DFT results

- H_i at the (011) twin in C54 TiSi2, one solute per 1.13 nm² of boundary, lattice parameters ordered a < b < c: GGA-PBEsol (remark: not checked against measurements) segregation energy from an interstitial site in bulk TiSi2 (negative if bound) (most stable site) -0.47 eV